WC gives B4 magnesia (remark: doubtful: it includes the strain energy of another functional's geometry) a relative energy (rocksalt phase = 0) of 114.8 meV/atom.